| Crystal | System | Theory | Remark | net number of Ru atoms deposited per unit area per cycle at 400 °C [atoms/nm²] |
|---|---|---|---|---|
| thermal ALD of Ru on Ru(0001) from Ru(C6H6)(tmm), then CH3CH2I, then H2 | doses: 10 Pa for 2 s then 100 Pa for 10 s then 100 Pa for 10 s, with 5 s purges, tmm: trimethylenemethane | a mean-field microkinetic model on r2SCAN+rVV10//rev-vdW-DF2 (worse than guessing on published processes) | this model missed its lab check; the model has no sink for the precursor's carbon, so any that stays limits growth; self-limited growth | 2.7 |